Computed values

Q: What does r2SCAN with semicore states give for an O atom (bonded to 1 In, 1 Ga and 2 Zn at 1.89 to 2.15 Å) in amorphous In-Ga-Zn-O (In:Ga:Zn = 1:2:1) (defect-free, quenched sample 2) (remark: such values missed their lab check; a learned potential made the glass)?
A: The quadrupole coupling C_Q of ¹⁷O is -3.20 MHz.

Q: What does LAK on r2SCAN geometries give for an O atom (bonded to 1 Ga and 3 Zn; 2.62 Å from the defect) at interstitial H (charge +1; as a hydroxyl; nearest metals Ga at 2.2 Å, Zn at 2.4 Å, Zn at 2.5 Å, Zn at 2.6 Å and Ga at 2.7 Å) in amorphous Ga-Zn-O with Ga:Zn = 1:1 (remark: such values missed their lab check; a learned potential made the glass; the sign means little, as η is near 1)?
A: The quadrupole coupling C_Q of ¹⁷O is -3.65 MHz.

Q: What does LAK on r2SCAN geometries give for an O atom (bonded to 4 Zn; 3.42 Å from the defect) at interstitial H (charge +1; as a hydroxyl; nearest metals Zn at 2.5 Å, Zn at 2.5 Å, Zn at 2.6 Å, Zn at 2.7 Å and Ga at 3.2 Å) in amorphous In-Ga-Zn oxide (In:Ga:Zn = 1:1:4) (remark: such values missed their lab check; a learned potential made the glass)?
A: The quadrupole coupling C_Q of ¹⁷O is 2.27 MHz.

Task: estimate the r2SCAN result for an O atom (bonded to 2 In and 1 Ga at 1.85 to 2.08 Å) in InGaZnO$_4$ with an amorphous structure (defect-free, quenched sample 8) (remark: such values missed their lab check; a learned potential made the glass).
Answer: quadrupole coupling C_Q of ¹⁷O 4.55 MHz and field-gradient asymmetry η 0.38

Task: estimate the HSE06 on r2SCAN geometries result for an O atom (bonded to 2 In and 2 Zn at 1.93 to 2.23 Å) in amorphous In-Zn-O with In:Zn = 1:1 (defect-free, quenched sample 1) (remark: such values missed their lab check; a learned potential made the glass).
Answer: quadrupole coupling C_Q of ¹⁷O -1.19 MHz

Q: What does r2SCAN give for an O atom (bonded to 3 Ga; 3.26 Å from the defect) at interstitial H (charge +1; as a hydroxyl; nearest metals Ga at 2.4 Å, Ga at 2.4 Å, Ga at 2.7 Å, Ga at 2.7 Å and Ga at 2.7 Å) in Ga$_2$O$_3$ with an amorphous structure (remark: such values missed their lab check; a learned potential made the glass)?
A: The quadrupole coupling C_Q of ¹⁷O is 6.23 MHz and the field-gradient asymmetry η is 0.18.

Q: What does r2SCAN with semicore states give for an O atom (bonded to 2 In and 1 Zn at 1.96 to 2.07 Å) in amorphous In-Ga-Zn-O (In:Ga:Zn = 3:1:2) (defect-free, quenched sample 4) (remark: such values missed their lab check; a learned potential made the glass)?
A: The quadrupole coupling C_Q of ¹⁷O is -4.25 MHz.

Task: estimate the HSE06 on r2SCAN geometries result for an O atom (bonded to 3 In and 1 Zn; 2.67 Å from the defect) at an O vacancy (charge +2; the missing O was bonded to 3 In and 1 Zn; nearest metals Zn at 1.9 Å, In at 2.1 Å, In at 2.4 Å, In at 2.9 Å and In at 3.3 Å) in amorphous In-Zn-O with In:Zn = 2:1 (remark: such values missed their lab check; a learned potential made the glass; includes a lasting rearrangement of the glass).
Answer: quadrupole coupling C_Q of ¹⁷O -2.02 MHz

Task: estimate the r2SCAN result for an O atom (bonded to 1 In, 1 Ga and 1 Zn; 3.40 Å from the defect) at interstitial H (charge -1; as a hydroxyl; nearest metals Ga at 2.6 Å, In at 2.7 Å, In at 2.8 Å, In at 2.9 Å and Zn at 2.9 Å) in amorphous In-Ga-Zn oxide (In:Ga:Zn = 1:4:1) (remark: such values missed their lab check; a learned potential made the glass; metals trap two of the electrons, and in HSE06 such forms are almost never as stable as charge +1; includes a lasting rearrangement of the glass).
Answer: quadrupole coupling C_Q of ¹⁷O 2.46 MHz and field-gradient asymmetry η 0.48

Task: estimate the r2SCAN result for an O atom (bonded to 2 In and 2 Zn; to 2 In and 3 Zn without the defect; 2.82 Å from the defect) at an O vacancy (charge +2; the missing O was bonded to 2 In and 2 Zn; nearest metals Zn at 1.9 Å, In at 2.2 Å, In at 2.3 Å, Zn at 2.6 Å and Ga at 3.2 Å) in amorphous In-Ga-Zn oxide (In:Ga:Zn = 5:1:6) (remark: such values missed their lab check; a learned potential made the glass).
Answer: quadrupole coupling C_Q of ¹⁷O 1.83 MHz and field-gradient asymmetry η 0.59

Task: estimate the r2SCAN with semicore states result for an O atom (bonded to 4 In at 2.09 to 2.28 Å) in amorphous In-Ga-O with In:Ga = 2:1 (defect-free, quenched sample 1) (remark: such values missed their lab check; a learned potential made the glass).
Answer: quadrupole coupling C_Q of ¹⁷O 1.97 MHz

Q: What does LAK on r2SCAN geometries give for an O atom (bonded to 3 Ga; 2.65 Å from the defect) at an O vacancy (charge +2; the missing O was bonded to 3 Ga; nearest metals Ga at 2.1 Å, Ga at 2.6 Å, Ga at 2.7 Å, Ga at 3.1 Å and Ga at 3.4 Å) in amorphous In-Ga oxide (In:Ga = 1:5) (remark: such values missed their lab check; a learned potential made the glass; includes a lasting rearrangement of the glass)?
A: The quadrupole coupling C_Q of ¹⁷O is 4.41 MHz.

Task: estimate the r2SCAN result for an O atom (bonded to 2 In and 1 Zn; 3.02 Å from the defect) at interstitial H (charge -1; as H on metal; nearest metals Zn at 1.6 Å, In at 2.1 Å, Zn at 2.5 Å, Ga at 2.5 Å and Zn at 3.2 Å) in amorphous In-Ga-Zn oxide (In:Ga:Zn = 2:1:2) (remark: such values missed their lab check; a learned potential made the glass; usually not the lowest form at this charge; includes a lasting rearrangement of the glass).
Answer: quadrupole coupling C_Q of ¹⁷O 4.07 MHz and field-gradient asymmetry η 0.71

Q: What does HSE06 on r2SCAN geometries give for an O atom (neighbours Ga at 1.80 Å (which has 4 O), Ga at 1.82 Å (5 O), Ga at 2.26 Å (5 O); 2.73 Å from the defect) at interstitial H (charge -1; as H on metal; nearest metals Ga at 1.7 Å, Ga at 2.0 Å, Ga at 2.2 Å, Ga at 2.7 Å and Ga at 2.9 Å) in amorphous Ga-Zn oxide (Ga:Zn = 5:1) (remark: such values missed their lab check; a learned potential made the glass; usually not the lowest form at this charge)?
A: The quadrupole coupling C_Q of ¹⁷O is 5.89 MHz and the field-gradient asymmetry η is 0.42.

Task: estimate the r2SCAN with semicore states result for an O atom (bonded to 3 In and 1 Ga at 1.87 to 2.40 Å) in amorphous In-Ga-Zn oxide (In:Ga:Zn = 3:2:1) (defect-free, quenched sample 1) (remark: such values missed their lab check; a learned potential made the glass).
Answer: quadrupole coupling C_Q of ¹⁷O -2.51 MHz

Task: estimate the LAK on r2SCAN geometries result for an O atom (bonded to 3 In at 2.10 to 2.27 Å) in amorphous In-Ga-O with In:Ga = 3:1 (defect-free, quenched sample 1) (remark: such values missed their lab check; a learned potential made the glass).
Answer: quadrupole coupling C_Q of ¹⁷O 4.62 MHz

Q: What does LAK on r2SCAN geometries give for an O atom (bonded to 1 In, 1 Ga and 1 Zn at 1.80 to 2.07 Å) in amorphous In-Ga-Zn-O (In:Ga:Zn = 2:1:1) (defect-free, quenched sample 1) (remark: such values missed their lab check; a learned potential made the glass; the sign means little, as η is near 1)?
A: The quadrupole coupling C_Q of ¹⁷O is 3.83 MHz.

Q: What does HSE06 on r2SCAN geometries give for an O atom (neighbours Ga at 1.87 Å (which has 4 O), Zn at 1.91 Å (3 O), Zn at 2.07 Å (4 O), Zn at 2.10 Å (4 O); 2.84 Å from the defect) at an O vacancy (charge +2; the missing O was bonded to 4 Zn; nearest metals Zn at 1.9 Å, Zn at 2.4 Å, Zn at 2.7 Å, Zn at 2.8 Å and Ga at 3.1 Å) in amorphous Ga-Zn-O with Ga:Zn = 1:5 (remark: such values missed their lab check; a learned potential made the glass; includes a lasting rearrangement of the glass)?
A: The quadrupole coupling C_Q of ¹⁷O is 2.69 MHz and the field-gradient asymmetry η is 0.23.

Task: estimate the r2SCAN result for an O atom (of a hydroxyl; neighbours Ga at 1.94 Å (which has 5 O), Ga at 2.01 Å (5 O); H at 0.983 Å; 0.98 Å from the defect) at interstitial H (charge +1; as a hydroxyl; nearest metals Ga at 2.4 Å, Ga at 2.5 Å, Zn at 2.8 Å, Zn at 2.9 Å and Zn at 3.3 Å) in amorphous Ga-Zn-O with Ga:Zn = 2:1 (remark: such values missed their lab check; a learned potential made the glass; includes a lasting rearrangement of the glass; the sign means little, as η is near 1).
Answer: quadrupole coupling C_Q of ¹⁷O 5.88 MHz and field-gradient asymmetry η 0.88

Task: estimate the HSE06 on r2SCAN geometries result for an O atom (neighbours Zn at 1.92 Å (which has 4 O), Zn at 1.94 Å (3 O), Zn at 2.05 Å (4 O), In at 2.14 Å (6 O); 2.52 Å from the defect) at an O vacancy (charge 0; the missing O was bonded to 2 In and 2 Zn; nearest metals Zn at 1.7 Å, In at 1.8 Å, In at 2.1 Å, Zn at 2.9 Å and Zn at 3.5 Å) in amorphous In-Zn-O with In:Zn = 1:2 (remark: such values missed their lab check; a learned potential made the glass; it may ionize in a larger cell).
Answer: quadrupole coupling C_Q of ¹⁷O -2.29 MHz and field-gradient asymmetry η 0.68

Task: estimate the HSE06 on r2SCAN geometries result for an O atom (bonded to 1 In and 2 Ga; 2.60 Å from the defect) at interstitial H (charge -1; as H on metal; nearest metals Ga at 1.5 Å, Ga at 2.5 Å, In at 2.6 Å, In at 3.0 Å and In at 3.1 Å) in amorphous In-Ga-Zn oxide (In:Ga:Zn = 2:2:1) (remark: such values missed their lab check; a learned potential made the glass; usually not the lowest form at this charge; includes a lasting rearrangement of the glass).
Answer: quadrupole coupling C_Q of ¹⁷O 4.97 MHz

Q: What does HSE06 on r2SCAN geometries give for an O atom (bonded to 3 In and 1 Zn; 3.10 Å from the defect) at an O vacancy (charge +2; the missing O was bonded to 4 In; nearest metals In at 2.1 Å, In at 2.2 Å, In at 2.3 Å, In at 2.3 Å and In at 3.4 Å) in amorphous In-Zn-O with In:Zn = 5:1 (remark: such values missed their lab check; a learned potential made the glass; includes a lasting rearrangement of the glass)?
A: The quadrupole coupling C_Q of ¹⁷O is 6.20 MHz.

Q: What does r2SCAN with semicore states give for an O atom (bonded to 1 In and 2 Ga at 1.88 to 2.18 Å) in amorphous In-Ga-Zn-O (In:Ga:Zn = 4:2:3) (defect-free, quenched sample 2) (remark: such values missed their lab check; a learned potential made the glass)?
A: The quadrupole coupling C_Q of ¹⁷O is 5.41 MHz.

Q: What does HSE06 on r2SCAN geometries give for an O atom (bonded to 2 In and 2 Zn; 3.21 Å from the defect) (the higher in coupling of 2 such) at an O vacancy holding one H (charge +1; as H on metal; the missing O was bonded to 3 In and 1 Zn; nearest metals Zn at 1.8 Å, In at 2.2 Å, In at 2.3 Å, In at 2.5 Å and In at 3.6 Å) in amorphous In-Ga-Zn-O (In:Ga:Zn = 5:1:3) (remark: such values missed their lab check; a learned potential made the glass)?
A: The quadrupole coupling C_Q of ¹⁷O is 3.90 MHz.

Q: What does r2SCAN give for an O atom (of a hydroxyl; neighbours Ga at 1.93 Å (which has 4 O), In at 2.17 Å (6 O); H at 0.986 Å; 0.99 Å from the defect) at interstitial H (charge -1; as a hydroxyl; nearest metals Ga at 2.4 Å, In at 2.6 Å, Ga at 2.6 Å, In at 3.0 Å and Zn at 3.1 Å) in amorphous In-Ga-Zn oxide (In:Ga:Zn = 2:3:1) (remark: such values missed their lab check; a learned potential made the glass; metals trap two of the electrons, and in HSE06 such forms are almost never as stable as charge +1)?
A: The quadrupole coupling C_Q of ¹⁷O is 6.88 MHz and the field-gradient asymmetry η is 0.38.

Task: estimate the r2SCAN result for an O atom (bonded to 1 In and 2 Ga; 2.80 Å from the defect) at an O vacancy (charge +2; the missing O was bonded to 1 In, 1 Ga and 1 Zn; nearest metals Zn at 2.4 Å, In at 2.9 Å, Ga at 3.2 Å, Ga at 3.3 Å and Ga at 3.4 Å) in amorphous In-Ga-Zn oxide (In:Ga:Zn = 1:3:2) (remark: such values missed their lab check; a learned potential made the glass).
Answer: quadrupole coupling C_Q of ¹⁷O 5.61 MHz and field-gradient asymmetry η 0.34

Q: What does r2SCAN give for an O atom (bonded to 1 In, 1 Ga and 1 Zn; 3.29 Å from the defect) at an O vacancy (charge 0; the missing O was bonded to 2 Ga and 1 Zn; nearest metals Ga at 1.5 Å, Ga at 1.8 Å, Ga at 3.2 Å, Zn at 3.3 Å and Zn at 3.4 Å) in amorphous In-Ga-Zn-O (In:Ga:Zn = 1:1:2) (remark: such values missed their lab check; a learned potential made the glass; includes a lasting rearrangement of the glass)?
A: The quadrupole coupling C_Q of ¹⁷O is 4.99 MHz and the field-gradient asymmetry η is 0.41.